At the PET-OMAD-S (machine-learned potential) level, HfTiGe (space group P4/nmm) (+2% biaxial strain in the (110) plane) shows an E_strained − E_unstrained of 11.85 meV atom⁻¹ and a half-trace of the in-plane stress tensor (compression negative) of 5.316 GPa.